Simulation summary

According to N12-SX, PbLi2GeS3Se [Cc] has a calculated E_gap of 2.99 eV.
At the HSE06+D3(BJ) level, C6H14N2Te10 [P-1] (-2.4% uniaxial strain along [100], other dimensions held) shows a calculated E_gap of 1.23 eV.
At the r²SCAN level, lead tin magnesium telluride (PbSnMgTe3) [C2] shows a calculated E_gap of 0.28 eV.
When Kr (solid, Fm-3m) is measured, the band gap is 11.7 eV (20 K, optical absorption). At the DSH level, krypton (Kr) [Fm-3m] shows a calculated E_gap of 12.43 eV.
According to HSE, cobalt palladium germanide (Co3Pd2Ge3) [P3m1] (on the lattice of Co3Pd2Ni3) has a calculated E_gap of 0.00 eV.
At the GGA-PBEsol level, intermetallic CeYAg4In2 [P4/mmm] shows a calculated E_gap of 0.00 eV.
According to TPSSh, TaBa5Sb3O15 [P3m1] (on the lattice of Sr5TaSb3O15) has a calculated E_gap of 2.47 eV.
At the PBEsol+DMFT level, Li2MnSiTe4 [I-42m] (on the lattice of MgLi2SiTe4) shows a calculated E_gap of 1.69 eV.
According to GGA-PBEsol, CoMnCl3I [P1] (remark: not the ground state) has a calculated E_gap of 0.67 eV.
At the r2SCAN+SOC level, ordered TiIn0.5Al0.5 [P4/mmm] (-0.8% biaxial strain in the (100) plane) shows a calculated E_gap of 0.00 eV.
According to HSE, Rh3CuAl4 [P4/mmm] has a calculated E_gap of 0.00 eV.
According to HSE, intermetallic PtAuSn6 [R-3] has a calculated E_gap of 0.00 eV.